Q: What does rSCAN give for MgZn (Amm2) (remark: doubtful: it includes the strain energy of another functional's geometry)?
A: The mixing enthalpy (reference states: Zn and Mg, both in space group P63/mmc) is -51.80 meV/atom.